Task: estimate the GGA-PBEsol result for LaYAl2O6 in R32 (-2.4% biaxial strain in the (0001) plane).
Answer: total energy per atom referenced to zero strain 18.98 meV atom⁻¹ and average of the two in-plane principal stresses (tension taken as positive) -12.20 GPa

Task: estimate the GGA-PBEsol result for CoNi3 in P4/mmm.
Answer: enthalpy of formation 0.1 eV/atom

Task: estimate the WC result for NaLiS2 in P3m1 (remark: doubtful: it includes the strain energy of another functional's geometry).
Answer: enthalpy of formation -1.0 eV/atom

Q: What does GGA-PBEsol give for La2OSe2 in P21/c (+0.8% biaxial strain in the (001) plane)?
A: The lattice parameter a is 8.952 Å, the b lattice parameter is 7.454 Å, the length of lattice vector c is 7.315 Å, the volumetric mass density is 6.235 g/cm3, the mean nearest-neighbour distance is 2.633 Å and the smallest first-neighbour distance of lanthanum is 2.393 Å.

Task: estimate the LAK result for Pb₄GeSn₃ in P2 (ε_[001] = -2%, uniaxial).
Answer: density of states within about 0.2 eV of the Fermi energy 0.139 states/eV per atom

Task: estimate the MACE-MPA-0+D3(BJ) (machine-learned potential) result for SnSi₄C₅ in R3m (biaxially strained by +4.5% in the (0001) plane, cell otherwise fixed).
Answer: total energy per atom referenced to zero strain 64.22 meV atom⁻¹ and average of the two in-plane principal stresses (tension taken as positive) 17.98 GPa

Task: estimate the DFT-LDA result for W4S5Se3 in P3m1.
Answer: orientationally averaged effective hole mass (harmonic average) 0.743 m₀

Q: What does r²SCAN+rVV10 give for Ge₂C₃ in R3m?
A: The density of states within about 0.2 eV of the Fermi energy is 0.151 states/eV per atom.